Simulation summary

clean Cu(111), reaction Hf(OtBu)4 → Hf(OtBu)3* + OtBu* (Hf(OtBu)4 = tetrakis(tert-butoxo)hafnium) at a full inhibitor layer of butanethiol (bound by BuSH → C4H9S* + ½ H2; 6.1 per nm²), supercell area 1.48 nm², p_gas = 10 Pa by transition-state theory on r2SCAN+rVV10 (remark: not checked against measurements; a higher saddle may lie on the way; a product has no bond to the surface, and might desorb; a surface atom is drawn up, over an unknown barrier; an inhibitor lifts off the surface, over an unknown barrier; an unconfirmed saddle; includes a rearrangement of the surface; the inhibitors move aside, over an unknown barrier; with estimated vibrations) → log10(k_−1/s⁻¹) for the reverse step at 250 °C 10.7
bare InP(110), C atom (bonded to 3 H and C) of intact adsorbed EtOH, coverage 0.68 per nm² by HSE06 ΔSCF on r2SCAN+rVV10 geometries (remark: not checked against measurements) → core-level C 1s binding-energy shift (relative to C bonded to 3 H and C in gaseous EtOH) -0.51 eV